DFT results

compound	case	method	result
gas-phase ligand exchange Rh(C2H4)2(acac) + SiH2Cl2 → Rh(C2H4)2Cl + SiH2ClOC(CH3)(CHC(CH3)(O))	acac: acetylacetonate	ωB97X-D3(BJ)	Rh-O distance (reacting bond in the first reactant) 2.05 Å; Rh-O Mayer bond order (reacting bond in the first reactant) 0.72; Hirshfeld charge on the Rh in the first reactant 0.36 e; Si-Cl distance (reacting bond in the second reactant) 2.04 Å; Si-Cl Mayer bond order (reacting bond in the second reactant) 1.18; Hirshfeld charge on the Si in the second reactant 0.35 e
transition state of the gas-phase protolysis Rh(hfac)(CO)2 + N2H4 → Rh(NH2NH)(CO)2 + Hhfac	singlet path, step 1 of 2; Hhfac: hexafluoroacetylacetone (enol), hfac: hexafluoroacetylacetonate	ωB97X-D3(BJ)	Rh-O distance (bond that the reaction breaks) 2.39 Å; Rh-O Mayer bond order (bond that the reaction breaks) 0.16; H-N distance (bond that the reaction breaks) 1.05 Å; H-N Mayer bond order (bond that the reaction breaks) 0.87; Rh-N distance (bond that the reaction forms) 2.04 Å; Rh-N Mayer bond order (bond that the reaction forms) 0.76
reactant complex of the gas-phase ligand exchange Rh(hfac)(CO)2 + AlH(CH3)2 → RhH(CO)2 + Al(hfac)(CH3)2	singlet; hfac: hexafluoroacetylacetonate	ωB97X-D3(BJ)	Rh-O distance (bond that the reaction breaks) 2.08 Å; Rh-O Mayer bond order (bond that the reaction breaks) 0.30; Al-H distance (bond that the reaction breaks) 1.59 Å; Al-H Mayer bond order (bond that the reaction breaks) 0.95; Rh-H distance (bond that the reaction forms) 3.41 Å; Rh-H Mayer bond order (bond that the reaction forms) 0.02